Calculated properties

Formula	Symmetry	Method	Result
CaYAuGa	P4mm, #99	r2SCAN	product of resistivity and electron mean free path along the least favourable axis 26.3 ×10⁻¹⁶ Ω m²
Ta₈VGa₂	C2/m, #12	r2SCAN	intraband plasma frequency 2.79 eV; RMS Fermi velocity 2.42 ×10⁵ m/s; electrical resistivity times electron MFP 17.5 ×10⁻¹⁶ Ω m²; min. plasma freq. 2.56 eV; maximum plasma frequency 3.06 eV; figure of merit ρλ along the optimal transport axis 14.6 ×10⁻¹⁶ Ω m²
Pb₃Te₂At₂	C2/m, #12	r2SCAN+rVV10	Pb 6s orbital occupancy per atom 2.0; centre of gravity of the occupied Pb 6s states with respect to the top of the valence band -7.60 eV; Pb 6p orbital occupancy per atom 1.8; Te 5s orbital occupancy per atom 1.8; centre of gravity of the occupied Te 5s states with respect to the top of the valence band -10.50 eV; Te 5p orbital occupancy per atom 4.4
Ac₂PuO₆	Pnnm, #58	r2SCAN	electron effective mass along [010] 4.3 m₀; electron effective mass along c 8.0 m₀; electron effective mass along [100] 12 m₀
TlCeZnTe₃	Cmcm, #63	r2SCAN+rVV10	NN Zn–Te separation 2.65 Å; NN Ce–Te separation 3.17 Å; NN Tl–Te separation 3.48 Å
K3NaCr2Br9	P-3m1	r2SCAN+U+rVV10	zz component of the Na electric-field-gradient tensor in its principal axis system -0.28 ×10²¹ V/m²; electric field gradient asymmetry η at the sodium nucleus 0.21; Na quadrupolar coupling magnitude 0.703 MHz; position of the highest-frequency peak in the sodium NQR spectrum 0.354 MHz; zz component of the Cr electric-field-gradient tensor in its principal axis system -5.34 ×10²¹ V/m²; electric field gradient asymmetry η at the chromium nucleus 0.02
Ca₃Fe₂(SeO₃)₆	R3̄c, #167	r2SCAN+U	effective valence band density of states (300 K) 1.3e+21 cm^-3; energy separation to the next valence band of the same spin 0.00 eV; energy separation between the spin-up and spin-down valence-band maxima 0.01 eV
Hf₂NiPt	P2₁/m, #11	r2SCAN	volume 17.4 Å³/atom